{"formula": "HgTe2", "sg": "Pa-3, cubic", "case": "spin polarisation off", "xc": "r²SCAN+rVV10", "mean atomic volume [Å^3/atom]": 31.6}